Relaxed structures from a DFT study of the reaction La-O-H* + GaMe3 → La-O-GaMe2* + CH4 (next cycle's ligand exchange; following O-H* + LaCp3 → O-La(C5H5)2* + CpH and then O-La(C5H5)2* + H2O → O-La(C5H5)(OH)* + CpH and then O-La(C5H5)(OH)* + H2O → O-La(OH)2* + CpH; the grafted La is bonded to two O and two OH of the surface) on α-cristobalite SiO2(101) with 4.9 single silanols per nm²

They can include metastable forms, forms that only their symmetry keeps from distorting, and reference structures, such as a clean host or a free molecule. Many lattices were held, and may come from another functional. Learned potentials proposed many of the starting structures, and made any amorphous part.

A slab (3 C, 1 Ga, 26 H, 1 La, 66 O and 32 Si atoms), relaxed in r2SCAN+rVV10 with the first 40 atoms held:
129
Lattice="12.8567 0 0 -2.0524 12.6918 0 0 0 27.5" pbc="T T F"
H 7.08 2.814 6
H 3.353 5.987 6
H -0.375 9.16 6
H 8.755 12.333 6
H 1.73 0.184 6.474
H 10.859 3.357 6.474
H 7.132 6.53 6.474
H 3.405 9.703 6.474
O 5.86 1.102 7.332
O 2.133 4.275 7.332
O 11.262 7.448 7.332
O 7.535 10.621 7.332
Si 6.589 2.542 7.355
Si 2.862 5.715 7.355
Si -0.866 8.888 7.355
Si 8.264 12.061 7.355
Si 2.254 0.294 7.843
O 9.266 0.518 7.774
Si 11.383 3.467 7.843
O 5.539 3.691 7.774
Si 7.656 6.64 7.843
O 1.812 6.864 7.774
Si 3.929 9.813 7.843
O 10.942 10.037 7.774
O 0 2.816 7.898
O 9.129 5.989 7.898
O 5.402 9.162 7.898
O 1.675 12.335 7.898
Si 5.232 0.017 8.345
O 2.383 1.84 8.29
Si 1.505 3.19 8.345
O 11.512 5.013 8.29
Si 10.634 6.363 8.345
O 7.785 8.186 8.29
Si 6.907 9.536 8.345
O 4.058 11.358 8.29
O 7.806 2.577 8.414
O 4.078 5.75 8.414
O 0.351 8.923 8.414
O 9.48 12.096 8.414
Si 9.109 1.724 8.847
Si 5.374 4.893 8.842
O 10.411 2.677 8.867
O 6.68 5.844 8.866
Si 1.652 8.062 8.85
O 2.95 9.025 8.866
Si 10.776 11.237 8.851
O -0.771 12.186 8.869
O 5.29 0.627 9.844
O 1.544 3.802 9.84
O 10.687 6.993 9.828
O 6.893 10.183 9.833
O 5.132 4.284 10.31
O 1.474 7.453 10.333
O 10.534 10.662 10.342
O 8.929 1.161 10.351
O 9.239 5.321 11.234
O 1.74 11.668 11.223
Si 4.569 0.396 11.263
O 0.14 2.107 11.263
Si 0.919 3.534 11.305
Si 10.05 6.723 11.283
O 5.506 8.49 11.269
Si 6.282 9.903 11.301
O 3.597 1.623 11.6
O 9.026 7.927 11.616
O -0.117 4.725 11.653
O 5.257 11.092 11.729
Si 5.684 4.48 11.815
Si 9.437 1.376 11.872
O 7.151 3.805 11.93
Si 1.977 7.656 11.86
Si 11.058 10.82 11.864
O -0.331 10.154 11.993
O 10.891 0.727 12.109
O 3.448 7.037 12.087
O 5.855 6.044 12.176
O 2.084 9.233 12.204
O 9.541 2.928 12.303
Si 8.646 4.28 12.318
Si 1.196 10.569 12.285
O -1.648 12.373 12.284
Si 12.445 1.074 12.385
O 2.062 3.529 12.446
O 11.203 6.703 12.409
Si 4.994 7.399 12.367
O 7.472 9.92 12.395
O 5.697 0.357 12.46
O 8.363 0.6 12.808
Si 3.413 2.706 12.827
O 4.674 3.737 12.818
Si -0.311 5.868 12.793
O 0.928 6.907 12.825
Si 8.778 9.038 12.766
Si 5.056 12.293 12.778
O 10.047 10.04 12.855
O 1.388 11.275 13.735
O 8.722 5.049 13.751
O -0.255 1.738 13.864
O 5.18 7.989 13.864
H 0.644 1.803 14.212
O 3.336 1.957 14.226
H 6.087 8.08 14.187
O 8.435 8.307 14.177
H 12.137 4.29 14.31
O -0.442 5.211 14.262
H 8.775 7.41 14.29
O 4.742 11.827 14.323
H 8.41 4.522 14.504
H 7.174 2.298 14.614
H 0.938 11.075 14.606
H 5.483 11.736 14.949
La 4.585 0.347 15.213
H 8.728 2.79 15.271
C 7.679 2.605 15.54
H 7.159 12.269 15.595
H 7.215 3.534 15.894
O 1.024 11.728 16.153
C 6.694 12.269 16.592
H 6.076 11.367 16.709
H 0.476 11.424 16.877
Ga 7.768 1.27 17.037
O 5.819 0.726 17.138
H 7.523 12.133 17.293
H 5.613 0.545 18.059
C 8.058 2.004 18.845
H 9.082 2.371 18.964
H 7.382 2.838 19.053
H 7.903 1.241 19.615

A slab (3 C, 1 Ga, 26 H, 1 La, 66 O and 32 Si atoms), relaxed in r2SCAN+rVV10 with the first 40 atoms held:
129
Lattice="12.8567 0 0 -2.0524 12.6918 0 0 0 27.5" pbc="T T F"
H 7.08 2.814 6
H 3.353 5.987 6
H -0.375 9.16 6
H 8.755 12.333 6
H 1.73 0.184 6.474
H 10.859 3.357 6.474
H 7.132 6.53 6.474
H 3.405 9.703 6.474
O 5.86 1.102 7.332
O 2.133 4.275 7.332
O 11.262 7.448 7.332
O 7.535 10.621 7.332
Si 6.589 2.542 7.355
Si 2.862 5.715 7.355
Si -0.866 8.888 7.355
Si 8.264 12.061 7.355
Si 2.254 0.294 7.843
O 9.266 0.518 7.774
Si 11.383 3.467 7.843
O 5.539 3.691 7.774
Si 7.656 6.64 7.843
O 1.812 6.864 7.774
Si 3.929 9.813 7.843
O 10.942 10.037 7.774
O 0 2.816 7.898
O 9.129 5.989 7.898
O 5.402 9.162 7.898
O 1.675 12.335 7.898
Si 5.232 0.017 8.345
O 2.383 1.84 8.29
Si 1.505 3.19 8.345
O 11.512 5.013 8.29
Si 10.634 6.363 8.345
O 7.785 8.186 8.29
Si 6.907 9.536 8.345
O 4.058 11.358 8.29
O 7.806 2.577 8.414
O 4.078 5.75 8.414
O 0.351 8.923 8.414
O 9.48 12.096 8.414
Si 5.374 4.893 8.845
Si 9.109 1.725 8.852
O 10.411 2.677 8.866
O 6.68 5.845 8.865
Si 1.651 8.064 8.854
O 2.952 9.024 8.864
Si 10.776 11.236 8.853
O -0.773 12.187 8.868
O 5.262 0.624 9.845
O 1.532 3.81 9.834
O 10.671 7.003 9.824
O 6.93 10.17 9.829
O 5.139 4.292 10.317
O 1.469 7.48 10.346
O 10.533 10.659 10.342
O 8.941 1.191 10.375
O 9.172 5.357 11.202
Si 4.525 0.43 11.265
O 0.078 2.147 11.257
Si 0.877 3.564 11.287
Si 9.998 6.753 11.264
O 5.436 8.549 11.269
Si 6.256 9.938 11.271
O 1.686 11.708 11.267
O 3.574 1.678 11.581
O -0.153 4.769 11.606
O 8.98 7.968 11.585
O 5.271 11.193 11.573
Si 5.64 4.521 11.836
Si 9.407 1.422 11.908
Si 1.932 7.694 11.886
Si 11.03 10.841 11.872
O 7.112 3.869 12.006
O -0.365 10.186 12.046
O 3.404 7.085 12.141
O 10.857 0.792 12.213
O 5.807 6.095 12.162
O 9.494 2.976 12.344
Si 8.618 4.34 12.333
O 2.032 9.265 12.252
O -1.695 12.402 12.26
O 5.678 0.403 12.447
Si 12.432 1.114 12.404
O 2.006 3.571 12.439
O 11.142 6.733 12.403
Si 4.954 7.451 12.377
O 7.41 9.949 12.407
Si 1.16 10.617 12.355
Si 8.729 9.065 12.749
Si 5.026 12.304 12.704
O 8.314 0.645 12.838
Si 3.356 2.739 12.828
O 4.61 3.787 12.824
Si -0.376 5.888 12.762
O 0.87 6.92 12.823
O 9.988 10.076 12.849
O 8.738 5.143 13.747
O 1.354 11.343 13.783
O -0.159 1.769 13.874
O 5.194 8.042 13.868
O 8.389 8.307 14.149
H 0.763 1.749 14.176
O 3.245 1.977 14.21
O -0.619 5.183 14.202
H 8.694 7.391 14.222
H 6.112 8.079 14.17
O 4.697 11.636 14.161
H -0.321 4.273 14.301
H 9.124 4.674 14.498
H 1.266 11.015 14.737
H 5.423 11.319 14.712
H 7.477 11.896 14.994
La 4.738 0.473 15.189
H 9.948 3.001 15.2
O 6.551 1.269 16.038
C 7.173 12.151 16.016
Ga 8.337 1.217 16.051
C 9.29 2.929 16.073
H 8.562 3.745 16.098
O 1.629 11.466 16.255
H 6.546 11.349 16.421
H 8.093 12.169 16.606
H 9.926 3.008 16.958
H 1.576 10.842 16.979
H 7.561 1.18 18.624
H 9.342 0.962 18.711
C 8.433 1.16 19.281
H 8.527 2.122 19.781
H 8.303 0.369 20.019

A slab (3 C, 1 Ga, 26 H, 1 La, 66 O and 32 Si atoms), relaxed in r2SCAN+rVV10 with the first 40 atoms held:
129
Lattice="12.8567 0 0 -2.0524 12.6918 0 0 0 27.5" pbc="T T F"
H 7.08 2.814 6
H 3.353 5.987 6
H -0.375 9.16 6
H 8.755 12.333 6
H 1.73 0.184 6.474
H 10.859 3.357 6.474
H 7.132 6.53 6.474
H 3.405 9.703 6.474
O 5.86 1.102 7.332
O 2.133 4.275 7.332
O 11.262 7.448 7.332
O 7.535 10.621 7.332
Si 6.589 2.542 7.355
Si 2.862 5.715 7.355
Si -0.866 8.888 7.355
Si 8.264 12.061 7.355
Si 2.254 0.294 7.843
O 9.266 0.518 7.774
Si 11.383 3.467 7.843
O 5.539 3.691 7.774
Si 7.656 6.64 7.843
O 1.812 6.864 7.774
Si 3.929 9.813 7.843
O 10.942 10.037 7.774
O 0 2.816 7.898
O 9.129 5.989 7.898
O 5.402 9.162 7.898
O 1.675 12.335 7.898
Si 5.232 0.017 8.345
O 2.383 1.84 8.29
Si 1.505 3.19 8.345
O 11.512 5.013 8.29
Si 10.634 6.363 8.345
O 7.785 8.186 8.29
Si 6.907 9.536 8.345
O 4.058 11.358 8.29
O 7.806 2.577 8.414
O 4.078 5.75 8.414
O 0.351 8.923 8.414
O 9.48 12.096 8.414
Si 9.109 1.722 8.849
Si 10.78 11.237 8.85
O 10.408 2.679 8.865
Si 5.378 4.893 8.851
O 6.678 5.852 8.863
Si 1.647 8.064 8.852
O 2.954 9.017 8.867
O -0.772 12.191 8.866
O 5.286 0.627 9.84
O 1.533 3.829 9.824
O 10.65 7.012 9.82
O 6.894 10.145 9.847
O 5.198 4.303 10.339
O 1.413 7.496 10.344
O 10.568 10.652 10.337
O 8.945 1.148 10.352
O 0.047 2.17 11.216
O 9.157 5.381 11.231
Si 4.554 0.425 11.258
Si 0.854 3.577 11.263
Si 9.975 6.782 11.263
Si 6.274 9.928 11.32
O 1.745 11.685 11.264
O 5.418 8.559 11.36
O 3.561 1.654 11.531
O -0.165 4.79 11.583
O 8.973 8 11.603
O 5.277 11.168 11.67
Si 9.428 1.407 11.876
Si 5.646 4.514 11.881
Si 1.908 7.67 11.875
Si 11.071 10.87 11.86
O 3.372 7.019 12.045
O 7.124 3.905 12.133
O -0.323 10.216 12.062
O 10.874 0.77 12.182
O 9.536 2.975 12.233
O 5.77 6.085 12.247
O -1.643 12.439 12.208
O 2.047 9.233 12.282
O 5.701 0.438 12.44
Si 12.44 1.124 12.371
O 1.986 3.567 12.412
Si 8.66 4.329 12.363
O 11.135 6.765 12.387
Si 4.894 7.431 12.398
O 7.443 9.943 12.432
Si 1.211 10.613 12.364
Si -0.406 5.897 12.742
Si 5.045 12.336 12.747
O 8.323 0.684 12.824
Si 3.324 2.709 12.772
O 4.579 3.746 12.804
O 0.865 6.896 12.841
Si 8.786 9.098 12.789
O 10.023 10.136 12.839
O -0.135 1.782 13.834
O 8.854 4.99 13.842
O 1.444 11.351 13.788
O 5.054 8.06 13.89
H 0.787 1.737 14.135
O 3.162 1.905 14.132
H 9.763 5.03 14.175
O -0.764 5.167 14.154
O 8.66 8.387 14.233
H -0.369 4.304 14.325
H 8.469 7.443 14.259
O 4.756 11.751 14.255
H 4.87 10.809 14.426
H 7.428 2.135 14.648
H 5.159 7.419 14.607
H 1.531 10.967 14.717
O 6.555 2.043 15.039
H 6.423 5.418 14.988
La 4.741 0.603 15.149
H 4.693 5.023 15.162
C 5.647 5.096 15.69
O 2.097 11.391 16.2
Ga 6.18 3.357 16.506
H 5.563 5.849 16.483
H 3.612 2.412 16.798
H 2.087 10.754 16.916
H 8.672 3.644 17.065
C 4.572 2.382 17.337
C 7.806 3.263 17.616
H 4.721 1.372 17.756
H 8.029 2.236 17.92
H 4.393 2.999 18.224
H 7.709 3.866 18.523

A slab (3 C, 1 Ga, 26 H, 1 La, 66 O and 32 Si atoms), relaxed in r2SCAN+rVV10 with the first 40 atoms held:
129
Lattice="12.8567 0 0 -2.0524 12.6918 0 0 0 27.5" pbc="T T F"
H 7.08 2.814 6
H 3.353 5.987 6
H -0.375 9.16 6
H 8.755 12.333 6
H 1.73 0.184 6.474
H 10.859 3.357 6.474
H 7.132 6.53 6.474
H 3.405 9.703 6.474
O 5.86 1.102 7.332
O 2.133 4.275 7.332
O 11.262 7.448 7.332
O 7.535 10.621 7.332
Si 6.589 2.542 7.355
Si 2.862 5.715 7.355
Si -0.866 8.888 7.355
Si 8.264 12.061 7.355
Si 2.254 0.294 7.843
O 9.266 0.518 7.774
Si 11.383 3.467 7.843
O 5.539 3.691 7.774
Si 7.656 6.64 7.843
O 1.812 6.864 7.774
Si 3.929 9.813 7.843
O 10.942 10.037 7.774
O 0 2.816 7.898
O 9.129 5.989 7.898
O 5.402 9.162 7.898
O 1.675 12.335 7.898
Si 5.232 0.017 8.345
O 2.383 1.84 8.29
Si 1.505 3.19 8.345
O 11.512 5.013 8.29
Si 10.634 6.363 8.345
O 7.785 8.186 8.29
Si 6.907 9.536 8.345
O 4.058 11.358 8.29
O 7.806 2.577 8.414
O 4.078 5.75 8.414
O 0.351 8.923 8.414
O 9.48 12.096 8.414
Si 9.109 1.722 8.847
O 10.408 2.679 8.864
Si 5.381 4.895 8.853
O 6.68 5.853 8.862
Si 1.65 8.065 8.854
O 2.953 9.021 8.866
Si 10.776 11.237 8.853
O -0.774 12.188 8.867
O 5.26 0.629 9.84
O 1.535 3.812 9.834
O 10.645 6.996 9.827
O 6.9 10.19 9.824
O 8.936 1.14 10.343
O 1.448 7.488 10.349
O 10.541 10.653 10.34
O 5.219 4.326 10.355
O 0.065 2.139 11.231
O 9.14 5.347 11.228
O 5.436 8.518 11.219
O 1.67 11.701 11.24
Si 4.521 0.419 11.255
Si 0.861 3.554 11.277
Si 9.96 6.748 11.261
Si 6.232 9.926 11.264
O 3.569 1.673 11.566
O -0.165 4.767 11.589
O 8.951 7.963 11.593
O 5.197 11.117 11.643
Si 9.403 1.368 11.876
Si 5.638 4.556 11.902
Si 1.904 7.696 11.89
Si 11.028 10.84 11.873
O 3.38 7.094 12.139
O -0.367 10.187 12.066
O 10.862 0.756 12.165
O 9.491 2.935 12.248
O 7.102 3.927 12.225
O 5.774 6.125 12.265
O 2.014 9.263 12.272
O -1.683 12.402 12.253
O 5.667 0.385 12.43
Si 12.422 1.105 12.384
O 1.982 3.557 12.439
Si 8.665 4.313 12.39
O 11.118 6.738 12.39
Si 4.921 7.492 12.374
O 7.392 9.943 12.388
Si 1.158 10.632 12.358
Si -0.408 5.883 12.739
Si 5.011 12.286 12.738
O 8.318 0.587 12.784
Si 3.334 2.725 12.812
O 4.568 3.794 12.825
O 0.85 6.9 12.828
Si 8.709 9.074 12.75
O 9.979 10.072 12.838
O -0.175 1.781 13.843
O 8.927 5 13.843
O 5.128 8.213 13.823
O 1.382 11.369 13.774
H 6.62 2.622 13.963
H 0.732 1.717 14.176
O 3.21 1.934 14.184
H 9.827 4.924 14.196
O -0.753 5.161 14.158
H 6.023 8.166 14.19
O 8.348 8.348 14.161
O 4.724 11.658 14.233
H -0.358 4.298 14.33
H 8.719 7.474 14.331
H 4.758 10.695 14.326
O 6.452 1.985 14.666
H 1.418 11.013 14.759
La 4.736 0.516 15.127
H 9.641 2.32 15.447
H 9.163 0.706 15.979
H 7.311 4.94 16.015
O 1.86 11.314 16.14
C 9.13 1.767 16.244
Ga 7.272 2.405 16.43
H 5.722 4.455 16.624
C 6.799 4.297 16.738
H 1.752 10.667 16.838
H 9.711 1.905 17.16
H 6.15 0.055 17.422
C 6.09 1.147 17.559
H 5.029 1.416 17.711
H 7.08 4.634 17.74
H 6.53 1.307 18.55

A slab (3 C, 1 Ga, 26 H, 1 La, 66 O and 32 Si atoms), relaxed in r2SCAN+rVV10 with the first 40 atoms held:
129
Lattice="12.8567 0 0 -2.0524 12.6918 0 0 0 27.5" pbc="T T F"
H 7.08 2.814 6
H 3.353 5.987 6
H -0.375 9.16 6
H 8.755 12.333 6
H 1.73 0.184 6.474
H 10.859 3.357 6.474
H 7.132 6.53 6.474
H 3.405 9.703 6.474
O 5.86 1.102 7.332
O 2.133 4.275 7.332
O 11.262 7.448 7.332
O 7.535 10.621 7.332
Si 6.589 2.542 7.355
Si 2.862 5.715 7.355
Si -0.866 8.888 7.355
Si 8.264 12.061 7.355
Si 2.254 0.294 7.843
O 9.266 0.518 7.774
Si 11.383 3.467 7.843
O 5.539 3.691 7.774
Si 7.656 6.64 7.843
O 1.812 6.864 7.774
Si 3.929 9.813 7.843
O 10.942 10.037 7.774
O 0 2.816 7.898
O 9.129 5.989 7.898
O 5.402 9.162 7.898
O 1.675 12.335 7.898
Si 5.232 0.017 8.345
O 2.383 1.84 8.29
Si 1.505 3.19 8.345
O 11.512 5.013 8.29
Si 10.634 6.363 8.345
O 7.785 8.186 8.29
Si 6.907 9.536 8.345
O 4.058 11.358 8.29
O 7.806 2.577 8.414
O 4.078 5.75 8.414
O 0.351 8.923 8.414
O 9.48 12.096 8.414
Si 9.108 1.723 8.848
Si 5.377 4.895 8.848
O 10.408 2.678 8.866
O 6.681 5.848 8.864
Si 1.651 8.066 8.851
O 2.953 9.023 8.866
Si 10.778 11.237 8.853
O -0.772 12.188 8.866
O 5.28 0.627 9.839
O 1.533 3.821 9.83
O 10.65 6.955 9.846
O 6.907 10.184 9.827
O 8.922 1.154 10.348
O 5.172 4.318 10.337
O 1.455 7.491 10.345
O 10.557 10.658 10.343
O 0.072 2.137 11.212
O 5.496 8.471 11.222
O 1.709 11.689 11.245
Si 4.55 0.41 11.255
Si 0.864 3.555 11.274
O 9.159 5.34 11.322
Si 10.007 6.725 11.307
Si 6.264 9.892 11.275
O 3.578 1.647 11.558
O -0.159 4.76 11.612
O 9.013 7.959 11.622
O 5.204 11.063 11.664
Si 9.405 1.352 11.88
Si 5.634 4.511 11.873
Si 1.939 7.69 11.877
Si 11.056 10.851 11.873
O 10.871 0.737 12.126
O 7.089 3.827 12.105
O 3.414 7.074 12.092
O -0.338 10.194 12.061
O 9.479 2.904 12.315
O 5.801 6.07 12.265
O 2.058 9.258 12.267
O -1.656 12.414 12.251
O 5.701 0.382 12.43
Si 12.425 1.105 12.362
O 1.993 3.536 12.425
Si 8.621 4.271 12.408
O 11.166 6.71 12.431
Si 4.956 7.444 12.365
O 7.429 9.924 12.393
Si 1.192 10.616 12.351
Si 5.028 12.247 12.741
O 8.342 0.537 12.787
Si 3.334 2.699 12.799
O 4.58 3.75 12.816
Si -0.343 5.871 12.785
O 0.89 6.92 12.824
Si 8.757 9.075 12.767
O 10.012 10.093 12.848
O -0.225 1.793 13.824
O 5.14 8.162 13.817
O 1.417 11.356 13.776
H 6.569 2.544 13.881
O 8.787 4.987 13.858
H 0.683 1.804 14.161
O 3.209 1.906 14.17
O -0.463 5.178 14.237
H 5.996 8.039 14.249
O 8.423 8.364 14.191
O 4.729 11.653 14.246
H -0.611 4.226 14.27
H 8.858 7.524 14.379
H 4.743 10.693 14.361
O 6.524 2.043 14.704
H 8.602 4.476 14.656
H 1.477 10.971 14.71
H 6.276 5.411 15.012
La 4.754 0.543 15.129
H 4.674 4.779 15.408
C 5.689 4.91 15.79
O 2.019 11.363 16.195
Ga 6.502 3.189 16.329
H 9.074 3.772 16.48
H 5.642 5.588 16.649
H 8.76 2.098 16.929
H 1.921 10.736 16.914
C 8.365 3.116 17.001
H 4.155 2.108 17.258
C 5.234 2.057 17.484
H 5.494 1.014 17.727
H 8.402 3.415 18.053
H 5.316 2.572 18.447

A slab (3 C, 1 Ga, 26 H, 1 La, 66 O and 32 Si atoms), relaxed in r2SCAN+rVV10 with the first 40 atoms held:
129
Lattice="12.8567 0 0 -2.0524 12.6918 0 0 0 27.5" pbc="T T F"
H 7.08 2.814 6
H 3.353 5.987 6
H -0.375 9.16 6
H 8.755 12.333 6
H 1.73 0.184 6.474
H 10.859 3.357 6.474
H 7.132 6.53 6.474
H 3.405 9.703 6.474
O 5.86 1.102 7.332
O 2.133 4.275 7.332
O 11.262 7.448 7.332
O 7.535 10.621 7.332
Si 6.589 2.542 7.355
Si 2.862 5.715 7.355
Si -0.866 8.888 7.355
Si 8.264 12.061 7.355
Si 2.254 0.294 7.843
O 9.266 0.518 7.774
Si 11.383 3.467 7.843
O 5.539 3.691 7.774
Si 7.656 6.64 7.843
O 1.812 6.864 7.774
Si 3.929 9.813 7.843
O 10.942 10.037 7.774
O 0 2.816 7.898
O 9.129 5.989 7.898
O 5.402 9.162 7.898
O 1.675 12.335 7.898
Si 5.232 0.017 8.345
O 2.383 1.84 8.29
Si 1.505 3.19 8.345
O 11.512 5.013 8.29
Si 10.634 6.363 8.345
O 7.785 8.186 8.29
Si 6.907 9.536 8.345
O 4.058 11.358 8.29
O 7.806 2.577 8.414
O 4.078 5.75 8.414
O 0.351 8.923 8.414
O 9.48 12.096 8.414
Si 9.109 1.722 8.848
Si 5.378 4.892 8.85
Si 10.78 11.238 8.849
O 10.407 2.679 8.865
O 6.678 5.852 8.865
Si 1.648 8.065 8.853
O 2.954 9.019 8.868
O -0.772 12.192 8.866
O 5.288 0.63 9.839
O 1.534 3.836 9.821
O 10.639 7.01 9.824
O 6.891 10.147 9.847
O 8.948 1.138 10.348
O 5.191 4.291 10.331
O 1.422 7.501 10.348
O 10.574 10.653 10.337
O 0.04 2.189 11.213
Si 4.559 0.438 11.258
Si 0.852 3.593 11.258
O 9.145 5.404 11.264
Si 9.972 6.798 11.275
Si 6.273 9.942 11.322
O 1.758 11.694 11.273
O 5.42 8.571 11.378
O 3.559 1.663 11.525
O -0.161 4.81 11.576
O 8.982 8.026 11.616
O 5.279 11.185 11.67
Si 9.434 1.411 11.869
Si 5.648 4.506 11.869
Si 1.916 7.678 11.88
Si 11.083 10.887 11.857
O 7.122 3.886 12.117
O 3.379 7.025 12.059
O -0.314 10.229 12.065
O 10.879 0.77 12.18
O 9.547 2.981 12.204
O 5.779 6.08 12.218
O -1.627 12.459 12.19
O 2.054 9.241 12.288
O 5.705 0.462 12.441
Si 12.444 1.135 12.365
O 1.985 3.581 12.406
Si 8.654 4.321 12.368
O 11.141 6.781 12.391
Si 4.907 7.425 12.401
O 7.443 9.962 12.432
Si 1.22 10.621 12.368
Si -0.401 5.909 12.743
Si 5.046 12.355 12.745
O 8.33 0.695 12.824
Si 3.319 2.719 12.765
O 4.58 3.751 12.802
O 0.87 6.908 12.845
Si 8.795 9.132 12.794
O 10.033 10.167 12.843
O -0.13 1.788 13.83
O 1.454 11.363 13.793
O 8.812 4.929 13.868
O 5.104 8.017 13.905
H 0.795 1.747 14.125
O 3.15 1.916 14.124
H 9.715 5.053 14.194
O -0.748 5.173 14.152
H -0.371 4.299 14.306
O 8.705 8.454 14.256
O 4.734 11.776 14.251
H 8.205 7.637 14.351
H 4.982 10.873 14.482
H 5.135 7.35 14.608
H 1.477 10.988 14.72
H 7.403 2.227 14.762
H 6.382 5.415 15.003
O 6.53 2.09 15.141
H 4.638 5.062 15.145
La 4.724 0.627 15.159
C 5.58 5.136 15.695
O 2.003 11.483 16.257
H 5.492 5.914 16.464
Ga 6.069 3.413 16.574
H 3.508 2.441 16.752
H 1.868 10.917 17.018
C 4.441 2.429 17.336
H 8.53 3.729 17.253
H 4.589 1.422 17.763
C 7.634 3.373 17.771
H 7.838 2.362 18.137
H 4.212 3.045 18.213
H 7.484 4.019 18.642

A slab (17 H, 1 La, 66 O and 32 Si atoms), relaxed in r2SCAN+rVV10 with the first 40 atoms held:
116
Lattice="12.8567 0 0 -2.0524 12.6918 0 0 0 27.5" pbc="T T F"
H 7.08 2.814 6
H 3.353 5.987 6
H -0.375 9.16 6
H 8.755 12.333 6
H 1.73 0.184 6.474
H 10.859 3.357 6.474
H 7.132 6.53 6.474
H 3.405 9.703 6.474
O 5.86 1.102 7.332
O 2.133 4.275 7.332
O 11.262 7.448 7.332
O 7.535 10.621 7.332
Si 6.589 2.542 7.355
Si 2.862 5.715 7.355
Si -0.866 8.888 7.355
Si 8.264 12.061 7.355
Si 2.254 0.294 7.843
O 9.266 0.518 7.774
Si 11.383 3.467 7.843
O 5.539 3.691 7.774
Si 7.656 6.64 7.843
O 1.812 6.864 7.774
Si 3.929 9.813 7.843
O 10.942 10.037 7.774
O 0 2.816 7.898
O 9.129 5.989 7.898
O 5.402 9.162 7.898
O 1.675 12.335 7.898
Si 5.232 0.017 8.345
O 2.383 1.84 8.29
Si 1.505 3.19 8.345
O 11.512 5.013 8.29
Si 10.634 6.363 8.345
O 7.785 8.186 8.29
Si 6.907 9.536 8.345
O 4.058 11.358 8.29
O 7.806 2.577 8.414
O 4.078 5.75 8.414
O 0.351 8.923 8.414
O 9.48 12.096 8.414
Si 9.11 1.722 8.85
Si 10.775 11.236 8.85
O 10.409 2.679 8.866
Si 5.379 4.894 8.853
O 6.68 5.852 8.863
Si 1.65 8.064 8.854
O 2.952 9.022 8.866
O -0.773 12.186 8.869
O 5.269 0.623 9.845
O 1.532 3.813 9.833
O 10.662 7.013 9.819
O 6.904 10.188 9.825
O 5.199 4.323 10.35
O 1.458 7.48 10.348
O 10.517 10.65 10.331
O 8.942 1.148 10.352
O 0.078 2.137 11.244
O 9.18 5.343 11.201
Si 9.977 6.753 11.25
O 5.44 8.523 11.23
Si 4.537 0.431 11.268
Si 0.87 3.556 11.281
Si 6.242 9.927 11.267
O 1.708 11.702 11.265
O 3.571 1.676 11.563
O -0.162 4.764 11.597
O 8.953 7.957 11.581
O 5.219 11.132 11.641
Si 9.412 1.385 11.885
Si 5.653 4.542 11.89
Si 1.915 7.691 11.889
Si 11.027 10.83 11.856
O -0.366 10.173 12.005
O 3.39 7.094 12.148
O 10.866 0.761 12.185
O 7.128 3.932 12.151
O -1.684 12.389 12.245
O 9.515 2.948 12.26
O 5.783 6.115 12.254
O 2.017 9.259 12.263
Si 1.149 10.619 12.345
O 5.69 0.431 12.448
Si 12.434 1.097 12.39
O 2 3.572 12.432
Si 8.674 4.323 12.364
O 11.13 6.753 12.384
Si 4.935 7.481 12.377
O 7.403 9.942 12.392
Si -0.401 5.89 12.737
Si 8.719 9.063 12.742
Si 5.017 12.299 12.73
O 8.315 0.62 12.807
Si 3.346 2.728 12.814
O 4.598 3.776 12.828
O 0.863 6.896 12.829
O 9.991 10.058 12.836
O 8.924 5.038 13.811
O 5.166 8.183 13.832
O 1.317 11.339 13.77
O -0.146 1.752 13.856
H 9.833 4.984 14.144
O 8.364 8.322 14.148
H 0.776 1.715 14.157
O 3.21 1.947 14.184
O -0.762 5.179 14.159
H 6.072 8.132 14.172
O 4.708 11.696 14.229
H -0.343 4.33 14.347
H 8.697 7.423 14.268
H 4.926 10.773 14.41
H 1.161 11.049 14.743
La 4.654 0.472 15.232
O 1.444 11.468 16.195
O 5.86 1.534 16.629
H 1.192 10.968 16.972
H 6.402 2.021 17.25
